Calculated properties

r²SCAN run on Mn2Cu3Si (P63/mmc) finished: atomic volume = 12.8 Å3/atom